Computed values

At the r2SCAN+rVV10//rev-vdW-DF2 level, the dissociation of adsorbed Rh(hfac) into an adsorbed Rh adatom and adsorbed hfac on Rh(100) (hfac: hexafluoroacetylacetonate) (remark: the same calculation in rev-vdW-DF2 missed its lab check; a bond is so stretched that an adsorbate may be little more than its pieces) shows a forward activation barrier from the adsorbed reactant of 0.31 eV.
According to r2SCAN+rVV10//rev-vdW-DF2, CH3CH2OH* → CH3CHOH* + H* on Ir(111) already carrying 7.8 × 10¹⁴ CO/cm² (cell cross-section 1.03 nm^2) (remark: the same calculation in rev-vdW-DF2 missed its lab check on clean surfaces' barriers; the layer rearranges into a higher form than its reference, and a lower one may exist) has a forward activation barrier from the adsorbed reactant of 1.03 eV, an Ea of the reverse step, with the products adsorbed apart as the reference of 1.01 eV, an apparent activation barrier, referenced to the gas-phase reactant of 0.22 eV and a difference in gas-referenced transition-state energy between the covered and clean surfaces (covered − clean) of 0.52 eV.
According to rev-vdW-DF2, HCHO* → HCO* + H* on Ru(0001) at a MeCp precoverage of 1.9 nm⁻² (cell cross-section 1.59 nm^2) (remark: this method missed its lab check on clean surfaces' barriers) has a forward activation barrier from the adsorbed reactant of 0.14 eV.
At the r2SCAN+rVV10//rev-vdW-DF2 level, Si2H6* dissociation to 2 SiH3* on Mo(321) pre-covered with 7.2 Cl atoms/nm² (cell cross-section 1.11 nm^2) (remark: the same calculation in rev-vdW-DF2 missed its lab check on clean surfaces' barriers; the layer rearranges into a higher form than its reference, and a lower one may exist; an adsorbed state may be short-lived; it may split as it lands; only an estimate, as no saddle converged) shows a forward activation barrier from the adsorbed reactant of 0.28 eV.
According to optB88-vdW//rev-vdW-DF2, splitting of chemisorbed AlCl2F into adsorbed AlClF and a chlorine adatom on Al-terminated Ni2Al3(10-11) (remark: the same calculation in rev-vdW-DF2 missed its lab check) has a forward activation barrier from the adsorbed reactant of 0.49 eV and an apparent activation barrier, referenced to the gas-phase reactant of -2.18 eV.
According to r2SCAN+rVV10//rev-vdW-DF2, the reaction NiO(iPr-dad)* → Ni(iPr-dad)* + O* on Ni(111) (iPr-dad: 1,4-diisopropyl-1,4-diazabutadiene) (remark: the same calculation in rev-vdW-DF2 missed its lab check; its magnetic state may differ from rev-vdW-DF2's; the saddle has no imaginary mode on a rigid slab; the top lies below the separated reactants or products) has a forward activation barrier from the adsorbed reactant of 0.36 eV.
According to rev-vdW-DF2, the reaction ZrBr* → Zr* + Br* on Al-terminated D023-ZrAl3(110) (remark: this method missed its lab check) has a forward activation barrier from the adsorbed reactant of 1.14 eV.
According to rev-vdW-DF2, the surface reaction CF2C(O)CHC(CF3)O* → CF3C(O)CHC(CF)O* + F* over θ-CuAl2(101) (Al/Cu termination) (remark: this method missed its lab check; the saddle has no imaginary mode on a rigid slab) has a forward activation barrier from the adsorbed reactant of 0.25 eV.